Computed values

At the HSE06 (partly with r2SCAN force constants) + T-matrix and Boltzmann transport level, Er on Zn's site in ZnInGaO4 in R3m (ordered model, charge +1, no free-carrier scattering, 1e20 defects/cm³) (remark: the same calculation in r2SCAN missed its lab check on dopants that give free carriers; the defect's scattering is probably a little low; the real, disordered material conducts heat much less well) shows a lattice thermal conductivity at 300 K (perpendicular to c) of 20.4 W/(m K) and a lattice thermal conductivity at 300 K (along c) of 15.4 W/(m K).
At the rev-vdW-DF2 level, the reaction MoO2(acac)2(g) + 11 H2O2(g) → Mo(s) + 10 CO(g) + 18 H2O(g) (acac: acetylacetonate) (remark: this method missed its lab check, putting depositions too far uphill) shows an electronic reaction energy of -20.60 eV, a reaction free energy with each gas at 1 bar (200 °C) of -33.06 eV, a reaction free energy with each gas at 1 bar (300 °C) of -35.45 eV and a reaction free energy with each gas at 1 bar (400 °C) of -37.80 eV.
At the GGA-PBEsol level, O migration along the hcp Ru (101̄1)[12̄10] symmetric tilt GB (remark: the same calculation in r2SCAN missed its lab check) shows an energy of the substitutional O above the most stable state of O there of 0.43 eV and an energy of the interstitial O above the most stable state of O there of 0.00 eV.
At the harmonic transition-state theory on rev-vdW-DF2 level, SiHF* dissociation into SiH* and F* on the Si-terminated C49-TiSi₂(021) surface (a < c < b) (remark: this method missed its lab check on barriers) shows a log10 of the forward rate constant in s⁻¹ (200 °C) of 6.8, a log10 of the forward rate constant in s⁻¹ (300 °C) of 7.9, a log10 of the forward rate constant in s⁻¹ (400 °C) of 8.6 and a log10 of the backward rate constant in s⁻¹ (300 °C, per site at unit coverages) of 5.5.
At the rev-vdW-DF2//r2SCAN+rVV10 level, the etch step *Hf + *OH + HBr(g) → *Hf-Br + H2O(g) (HBr turning OH into H2O; once the site has reacted with 1 HBr) on clean m-HfO₂(001) (simulation cell with a 1.06 nm² cross-section parallel to the surface) (remark: not checked against measurements; the reference surface relaxed to a lower form; the surface is metastable, as it has a lower form) shows an adsorption energy before reaction (negative if bound) of -0.55 eV, a reaction energy (from the separated reactants to the separated products) of -0.11 eV, a reaction energy (from the separated reactants to the adsorbed products, before desorption) of -0.49 eV and a desorption energy of the gaseous product of 0.38 eV.
At the r2SCAN-D4//ωB97X-D3(BJ) level, the gas-phase dissociative ionization e⁻ + WO2(NH2)2 → WO(NH2)2⁺ + O + 2 e⁻ (remark: not checked against measurements) shows a thermochemical threshold energy at 0 K of 14.36 eV.
According to ωB97X-D3(BJ), the gas-phase reaction MoCl5 + HOSiH2OSiH2OH → Mo(OSiH2OSiH2OH)Cl4 + HCl (second reactant: a molecular model of a pair of neighbouring silanols; surface modeled: silica) has a Mo-Cl distance (reacting bond in the first reactant) of 2.28 Å, a Mo-Cl Mayer bond order (reacting bond in the first reactant) of 1.13, a Hirshfeld charge on the Mo in the first reactant of 0.65 e, a H-O distance (shorter reacting bond in the second reactant) of 0.96 Å, a H-O Mayer bond order (shorter reacting bond in the second reactant) of 0.94 and a H-O distance (longer reacting bond in the second reactant) of 0.97 Å.
At the scalar-relativistic PBE0 level, a single gas-phase pair of neutral Nb and I atoms (b = 0 trajectory on the lowest electronic state found, as a function of relative translational energy) (remark: not checked against measurements) shows a distance of closest approach (at 1000 eV) of 0.707 Å and a distance of closest approach (at 3000 eV) of 0.506 Å.
According to HSE06-D3(BJ)//r2SCAN+rVV10 with a CCSD(T) cluster correction, the etch step (*O)SiF3 + CH3F(g) → *OCH3 + SiF4(g) (CH3F breaking the last Si-O back bond; once the site has reacted with 1 HF) on amorphous SiO₂ with an areal fluorine density of 4.1 atoms/nm² (at the Si atom initially coordinated to three F at 1.56, 1.57 and 1.57 Å and one O at 1.61 Å, breaking the 1.61 Å bond, 1.45 nm² supercell) (remark: r2SCAN+rVV10 missed its lab check on barriers; one patch of a glass that a learned potential made; one site of one small amorphous model; the surface is metastable, as it has a lower form) has an activation barrier (from the adsorbed state) of 2.54 eV, a transition-state energy (relative to the separated reactants) of 2.39 eV, a reverse barrier (from the adsorbed products) of 2.83 eV and an overall barrier (largest rise from any state to a later one, desorption included) of 2.54 eV.
At the r2SCAN+rVV10 on r2SCAN geometries level, Rb interstitial in a-SiO₂ (q = +1 e, Fermi level in mid-gap, arithmetic mean over the global-minimum sites of the cells) (remark: not checked against measurements; a learned potential made the glass) shows a solution energy (against bulk Rb) of -2.75 eV and a solution energy (against a free Rb atom) of -3.58 eV.
Experimentally, Si (Fd-3m) has a defect level above the valence band of 0.25 eV (for Mn, double donor, +/++, interstitial) and a defect level above the valence band of 0.24 eV (for Mn, interstitial Mn, double donor, +/++ transition). At the HSE level, an interstitial manganese atom (Mnᵢ) in Si (spin magnetic moments of 5 and 4 μB in charge states +2 and +1, respectively) shows a transition level above valence band (+2/+1) of 0.39 eV and a transition level below conduction band (+2/+1) of 0.75 eV.
According to optB88-vdW//rev-vdW-DF2, the AlBrCl₂* → AlBrCl* + Cl* step on the Al-terminated γ-TiAl(110) slab (remark: the same calculation in rev-vdW-DF2 missed its lab check) has an activation barrier from the adsorbed reactant of 0.21 eV and an energy of the transition state relative to the gas-phase reactant of -1.84 eV.